Computed values

| compound | system | theory | remark | result |
|---|---|---|---|---|
| Rh(hfac)(CO)2 adsorbed on Rh(211) precovered with 11.2 B per nm² | 1.78 nm² cell, hfac: hexafluoroacetylacetonate | optB88-vdW//rev-vdW-DF2 | the same calculation in rev-vdW-DF2 missed its lab check on clean surfaces | adsorption energy (negative if bound) -3.25 eV |
| C2H2 precursor or reactant on an unpassivated monoclinic HfO2(-111) surface | 0.76 intact molecules per nm² | HSE06-D3//r2SCAN+rVV10 | - | adsorption energy (negative if bound) -1.36 eV |
| CH3OH* on PhEt-covered Mo(321) (1.2 PhEt nm⁻²) | 1.67 nm² cell, PhEt: ethylbenzene | RPBE//rev-vdW-DF2 | the same calculation in rev-vdW-DF2 missed its lab check on clean surfaces | adsorption energy (negative if bound) -0.20 eV |
| SiMe3(NMe2) adsorbed on GaN(10-10), with one F on each top Ga and one H on each top N | 1.01 intact molecules per nm² | r2SCAN+rVV10 | not checked against measurements | adsorption energy (negative if bound) -0.73 eV |
| CH3CH2OH adsorbed on the (0001) surface of ruthenium precovered with 0.6 p-cymene per nm² | 1.59 nm² cell, cymene: p-cymene | optB88-vdW//rev-vdW-DF2 | the same calculation in rev-vdW-DF2 missed its lab check on clean surfaces | adsorption energy (negative if bound) -0.81 eV |
| CH3I adsorbed on Al-terminated NiAl(100) | - | optB88-vdW//rev-vdW-DF2 | the same calculation in rev-vdW-DF2 missed its lab check | adsorption energy (negative if bound) -0.77 eV; formation energy (against CH4(g), HI(g) and H2(g)) -0.13 eV |
| BF3 on α-cristobalite SiO2(101) with 4.9 F/nm² | 0.61 intact molecules per nm² | rev-vdW-DF2//r2SCAN+rVV10 | not checked against measurements | adsorption energy (negative if bound) -0.19 eV |
| B2H6/Si(100)-(2×1)-F (one F bonded to each dimer atom) | 0.85 intact molecules per nm² | r2SCAN+rVV10 | not checked against measurements | adsorption energy (negative if bound) -0.26 eV |
| CH3* on Al-terminated θ-CuAl2(001) with 6.8 I* per nm² already present | lateral cell area: 1.46 nm² | optB88-vdW//rev-vdW-DF2 | the same calculation in rev-vdW-DF2 missed its lab check on clean surfaces; the surface itself rearranges | adsorption energy (negative if bound) -1.52 eV; change in adsorption energy from the clean surface (positive if weaker) 0.78 eV |
| acetylacetone (enol) adsorbed on bare 4H-SiC(11-20) | coverage 0.93 per nm², intact | r2SCAN+rVV10 | this method missed its lab check; at best metastable, as a reacted form is lower in r2SCAN+rVV10 | adsorption energy (negative if bound) -3.81 eV |
| Al(CH3CH(CH2)CH3)3 adsorbed on Al-terminated RuAl(100) precovered with 13.6 O per nm² | lateral cell area: 1.61 nm² | r2SCAN+rVV10//rev-vdW-DF2 | the same calculation in rev-vdW-DF2 missed its lab check on clean surfaces; the surface itself rearranges; the layer rearranges into a lower form than its reference; an adsorbed state may be short-lived; the search may have missed a lower arrangement of the layer; may include a further rebuilding of the surface | adsorption energy (negative if bound) -1.77 eV |
| MoOCl4/Ge(100)-p(2×2), clean surface with buckled dimers | 0.78 intact molecules per nm² | RPA@PBEsol//r2SCAN+rVV10 | not checked against measurements; at best metastable, as a reacted form is lower in r2SCAN+rVV10 | adsorption energy (negative if bound) -2.81 eV |
| SiH3CH3 adsorbed on Si-terminated C54-TiSi2(111) precovered with 15.4 F per nm² | 1.36 nm² cell | rev-vdW-DF2 | this method missed its lab check on clean surfaces; the surface itself rearranges; the layer rearranges into a lower form than its reference; the layer has a lower arrangement that the search missed; may include a further rebuilding of the surface | adsorption energy (negative if bound) -0.26 eV |
| substrate-free MoS2 monolayer with sulfur vacancies on 1/16 of its top-face S sites and adsorbed WCl5 | 0.72 intact molecules per nm² | RPBE-D3//r2SCAN+rVV10 | not checked against measurements; at best metastable, as a reacted form is lower in r2SCAN+rVV10 | adsorption energy (negative if bound) -0.67 eV |
| HCl on Mo3Si(110) with Si termination and an Cl precoverage of 8.9 per nm² | lateral cell area: 1.35 nm² | r2SCAN+rVV10//rev-vdW-DF2 | the same calculation in rev-vdW-DF2 missed its lab check on clean surfaces | adsorption energy (negative if bound) -0.31 eV; change in adsorption energy from the clean surface (positive if weaker) 0.02 eV |
| Ir(C5H7O2)(CO)2 adsorbed on Ir(211) with 7.7 preadsorbed O per nm² | 1.82 nm² cell, acac: acetylacetonate | r2SCAN+rVV10//rev-vdW-DF2 | the same calculation in rev-vdW-DF2 missed its lab check on clean surfaces; an adsorbed state may be short-lived; it may split as it lands | adsorption energy (negative if bound) -2.25 eV; change in adsorption energy from the clean surface (positive if weaker) 2.84 eV |
| aniline adsorbed on GaAs(100)-(2×2), ending in As dimers with one H each | 0.78 intact molecules per nm² | rev-vdW-DF2//r2SCAN+rVV10 | not checked against measurements | adsorption energy (negative if bound) -0.48 eV |
| WCl5 on amorphous Al2O3 bearing 7.2 nm⁻² F | 0.90 intact molecules per nm² | r2SCAN+rVV10 | not checked against measurements; partly dissociated, with a bond stretched by over 18%; one small patch, and a learned potential made the glass; the surface is metastable, as it has a lower form; a bond of the surface opens | adsorption energy (negative if bound) -2.20 eV |
| Si3H8* on CsCl-structured RuSi(110), Ru/Si-terminated, precovered with 14.4 Si nm⁻² | lateral cell area: 0.97 nm² | optB88-vdW//rev-vdW-DF2 | the same calculation in rev-vdW-DF2 missed its lab check on clean surfaces | adsorption energy (negative if bound) -0.64 eV |
| CF4 adsorbed on bare Cu(100) | coverage 0.99 per nm², intact | r2SCAN+rVV10 | this method missed its lab check | adsorption energy (negative if bound) -0.21 eV |
| aniline adsorbed on AlN(0001), with three F for every four top Al atoms | coverage 1.00 per nm², intact | RPBE-D3//r2SCAN+rVV10 | not checked against measurements; the slab has an unscreened polarization field; a bond of the surface opens | adsorption energy (negative if bound) -3.21 eV |